## (0001)-oriented LaF₃ surface, reaction La* + F* + HCOOH(g) → La(HCOO)* + HF(g) at a top La atom (originally bonded to 9 F), in-plane supercell area: 1.33 nm2
r2SCAN+rVV10 results
remark: not checked against measurements
ΔE_uptake of the ligand: 0.00 eV

## surface reaction RhF₆(ads) + AlH₃(ads) → RhF₅(ads) + AlH₃F(ads) on Rh(111)
optB88-vdW//rev-vdW-DF2 results
remark: this method puts whole depositions too far uphill
ΔE_rxn (species adsorbed separately): -3.34 eV